PET-OMat-S (machine-learned potential) run on NiPt(11-20) surface (#187), 9.4 Å film finished: surface energy γ = 2.17 J/m²
DFT (PBEsol) run on fluorite-type CoSi2 (Fm-3m), (111) surface, 9.2 Å film finished: mean distance to the closest neighbouring atom = 2.285 Å, distance between the top and bottom atomic planes of the slab = 7.508 Å, shortest interatomic contact = 2.266 Å
DFT (PBEsol) run on FeB-type YNi finished: electronic DOS in a window of about ±0.2 eV centered on the Fermi energy = 0.750 states/eV per atom
r2SCAN+rVV10 run on Bi2BrI5 (#8) (remark: doubtful: it includes the strain energy of another functional's geometry) finished: formation energy = -0.85 eV per atom
LAK run on Bi2O2Se (#139), neutral O self-interstitial (O_i), 25-atom cell finished: calculated widest gap in the density of states around EF = 0.976 eV, calculated HOMO-LUMO gap = 0.976 eV
SevenNet-l3i5+D3(BJ) (machine-learned potential) run on MgSn2PbO4 (I4mm) finished: mean atomic volume = 18.1 Å³ per atom
HSE06@PBE run on Bi2S3 (#166), 2D sheet, 1 layer finished: CBM depth below vacuum = 5.07 eV
DFT (PBEsol) run on delta-TaNi3(001) surface, 13.5 Å film finished: electronic DOS in a window of about ±0.2 eV centered on the Fermi energy = 0.600 states/eV per atom
DFT (PBE) run on α-Ti (#194) finished: electronic DOS in a window of about ±0.2 eV centered on the Fermi energy = 1.092 states/eV per atom, average Fermi velocity = 2.714 10⁵ m/s
r2SCAN+D3(BJ) run on NaLi3H4 (#221), neutral Na vacancy (VNa), 32-atom cell finished: net spin magnetic moment per cell = 0.942 Bohr magnetons, highest spin magnetic moment among all atomic sites = 0.058 Bohr magnetons
MACE-MPA-0 (machine-learned potential) run on MgCd3Zn4O8 (#156) finished: Hill shear modulus = 29.12 GPa, modulus of elasticity (Hill average) = 80.06 GPa, C11 = 145.1 GPa, C12 = 86.00 GPa, C13 = 81.56 GPa, C33 = 169.4 GPa
DFT (PBEsol) run on CoNiSi4 (#59) finished: electronic DOS in a window of about ±0.4 eV centered on the Fermi energy = 0.201 states/eV per atom
DFT (PBEsol) run on MgSiO3(001) surface (#12), 16.5 Å film finished: mean distance to the closest neighbouring atom = 1.699 Å, distance between the top and bottom atomic planes of the slab = 15.45 Å, shortest interatomic contact = 1.589 Å
PET-OMAD-S+D3(BJ) (machine-learned potential) run on BiSbSTe2 (#160) finished: bulk modulus B = 47 GPa
LAK run on Al4In4Sb7As (Fmm2) finished: calculated bandgap = 1.13 eV
PET-OMAD-S (machine-learned potential) run on WTiS4 (#74) finished: bulk modulus B = 68 GPa
DFT (PBE) run on ZrGeTe (P4/nmm), Br substituting for Te, 1 in 8 finished: a-axis lattice constant = 3.865 Å, cell parameter along the c axis = 8.811 Å, ⟨d⟩ from the doped site to its 9 NNs = 3.278 Å, lattice volume change on a per-atom basis = -0.247 %
DFT (LDA) run on alpha-La2S3(010) surface, 8.2 Å film finished: ionization potential (IP) = 5.11 eV
DFT (PBE) run on MoGeSi (#31), Al dopant on a Ge site (AlGe) (10-fold site), 12.5% Al finished: electronic DOS in a window of about ±0.4 eV centered on the Fermi energy = 0.186 states/eV per atom
DFT (LDA) run on GeSb2Te4 (#160), 2D sheet, 1 layer finished: formation energy = -0.05 eV per atom
DFT (r2SCAN) run on IrSi (P213), (001) surface, 4.7 Å film (remark: doubtful: the gap is so narrow that the bands may be crossed or inverted) finished: calculated Eg^dir = 0.351 eV
DFT (r2SCAN) run on In4GaBi5(100) surface (#119), 7.2 Å film finished: CBM depth below vacuum = 4.17 eV
DFT (PBEsol) run on Hf3ZrN4 (#221) finished: mean atomic volume = 11.4 Å³ per atom
HSEsol run on wurtzite CdO (P63mc), (11-20) surface, 7.3 Å film finished: calculated bandgap = 1.84 eV; vs experimental value: CdO (Fm-3m): optical gap 2.3 eV (undoped)
PBE+D4 run on In3P2Sb (P3m1), neutral P interstitial, under +2% of biaxial strain in the (0001) plane ({111} on the underlying cubic axes), 24-atom cell, from the pure elements (remark: doubtful: it includes the strain energy of another functional's geometry) finished: formation energy = 1.76 eV
revTPSS run on SnOS(001) surface (#198), 11.5 Å film finished: ionization potential (IP) = 6.28 eV
rev-vdW-DF2 run on Fe2PBr (#99), 2D sheet, 4 layers finished: electronic DOS in a window of about ±0.2 eV centered on the Fermi energy = 0.698 states/eV per atom, spin polarization P close to the Fermi level = -21.57 %, highest spin magnetic moment among all atomic sites = 2.268 Bohr magnetons
PET-OMat-S (machine-learned potential) run on Ge3Si3N8 (#44), neutral N vacancy (VN) (site 1 of 4), 28-atom cell, from the pure elements finished: formation energy = 3.08 eV
PBE+D3(BJ) run on YTaBr7Cl (#1) finished: formation energy = -1.52 eV per atom
DFT (PBEsol) run on Cd2HgZn2Se5 (Cm) finished: average electron effective mass = 0.05 m_0
DFT (LDA) run on InGa5Se6 (#8) finished: mh* (harmonic average over directions) = 0.176 m_0
DFT (PBEsol) run on CuGaTe2 (#166) finished: electronic DOS in a window of about ±0.2 eV centered on the Fermi energy = 0.587 states/eV per atom, average Fermi velocity = 7.185 10⁵ m/s